crystal & case & functional & remark & activation barrier (from the adsorbed state) [eV] & transition-state energy (relative to the separated reactants) [eV] & reverse barrier (from the adsorbed products) [eV] & overall barrier (largest rise from any state to a later one, desorption included) [eV] \\
\hline
SiO2(101) surface (α-cristobalite) bearing 4.9 OH/nm² as single silanols & reaction O-Fe(iPr-amd)* + NH3 → O-Fe(NH2)* + HiPr-amd (co-reactant's ligand exchange; following O-H* + Fe(iPr-amd)2 → O-Fe(iPr-amd)* + HiPr-amd; the grafted Fe is bonded to one O and one OH of the surface; iPr-amd = N,N'-diisopropylacetamidinato), 1.63 nm² cell & RPBE//r2SCAN+rVV10 & r2SCAN+rVV10 missed its lab check on barriers & 0.68 & 0.22 & 0.19 & 0.68 \\